Calculated properties

When a (112̄0) thin film of chromium diboride (CrB₂) (thickness ≈ 7 Å, W substituted for the outermost Cr) is calculated with DFT (LDA), the density of states within about 0.2 eV of the Fermi level is 0.683 states/eV per atom, the spin polarisation near the Fermi level is 9.74 % and the largest spin moment on one atom is 0.235 μB.
We ran DFT (PBEsol) on a neutral N interstitial (Nᵢ) in N₃TaW₂ (P6̄m2) (calculated in a cell of 24 atoms) and found that its density of states within about 0.4 eV of the Fermi level is 0.381 states/eV per atom.
When the (112̄0) surface plane of CGePb₂ (R3m) (film thickness 4.0 Å) is calculated with r²SCAN+SOC, the electron affinity is 4.0 eV.
We ran MACE-MPA-0 (machine-learned potential) on BiS₄Sb₃Se₂ (Pm) (remark: doubtful: it includes the strain energy of another functional's geometry) and found that its energy of mixing from BiSb3Se6 and BiSb3S6 in the Cm structure is -2.634 meV/atom.
When a neutral Co-on-P antisite defect (CoP) (next to 3 Co and 2 Ni) in As₄Co₃Ni₃P₂ (Cm) (calculated in a cell of 24 atoms) is calculated with DFT (PBEsol), the mean outward shift of the defect site's first shell of neighbours is 0.150 Å and the largest shift of a host atom is 0.326 Å.
When a neutral Ti-on-Si antisite defect (TiSi) (next to 2 Hf, 9 Si and 3 Ti) in HfSi₈Ti₃ (C222) (calculated in a cell of 36 atoms) is calculated with DFT (r2SCAN), the mean outward shift of the defect site's first shell of neighbours is -0.001 Å and the largest shift of a host atom is 0.146 Å.
We ran DFT (PBE) on the (100) surface plane of zirconium titanate (ZrTiO₄) (C2/m) (film thickness 10.1 Å) (remark: doubtful: it includes the strain energy of another functional's geometry) and found that its surface energy is 1.0 J/m2.
We ran HSE06@PBE on the (010) surface plane of sodium nitrite (NaNO₂) (Imm2) (film thickness 11.0 Å) and found that its ionization potential is 7.6 eV.
When a neutral Hf vacancy (site 2 of 2) in Hf3ZrO8 (P2/m) (24-atom cell) is calculated with DFT (PBEsol), the mean outward shift of the defect site's first shell of neighbours is 0.193 Å and the largest shift of a host atom is 0.504 Å.
When PNbO4 (Pna21) is calculated with DFT (LDA) (remark: doubtful), the hole mass (harmonic mean over directions) is 2.688 m_e.
When the (100) surface plane of diplatinum silicide (Pt₂Si) (I4/mmm) (film thickness 7.9 Å) is calculated with DFT (PBE), the density of states within about 0.2 eV of the Fermi level is 0.540 states/eV per atom.
When a Ru-on-Mo substitution (RuMo) (6-fold site) in CHfMoN (P3) (1 in every 9 substituted) is calculated with DFT (PBEsol), the substitution energy is 1.9 eV.
We ran DFT (PBEsol) on CuHfInO₄ (Imma) (remark: doubtful: a reported test of magnetic order or of stability may not show what is said of it) and found that its formation energy is -2.0 eV/atom.
We ran DFT (r2SCAN) on BST50 (BaSrTi₂O₆) (Fm3̄m) and found that its formation energy is -3.4 eV/atom.
We ran DFT (PBEsol) on the (112̄0) surface plane of BeSiZr (P6₃/mmc) (film thickness 3.7 Å) and found that its work function is 4.3 eV.
When the (110) surface plane of rock-salt sodium iodide (film thickness 11.3 Å) is calculated with DFT (PBEsol), the electron affinity is 2.4 eV. When NaI (Fm-3m) is measured, the electron affinity is 1.5 eV.